the reaction H2O* → OH* + H* on Ru(0001) precovered with 1.9 (MeCp) per nm², 1.59 nm² cell; optB88-vdW//rev-vdW-DF2 (remark: the same calculation in rev-vdW-DF2 missed its lab check on clean surfaces' barriers); E_a from the adsorbed reactant: 0.68 eV; reverse activation energy relative to the separately adsorbed products: 1.30 eV
MoCl₄–O bond-breaking step MoOCl₄* → MoCl₄* + O* on Si-terminated t-MoSi₂(112) with 3.2 N(CH₃)₂ nm⁻² preadsorbed, 1.24 nm² cell; rev-vdW-DF2 (remark: this method missed its lab check on clean surfaces' barriers; only an estimate, as no saddle converged); E_a from the adsorbed reactant: 0.00 eV; saddle-point energy with respect to the gaseous reactant: -2.59 eV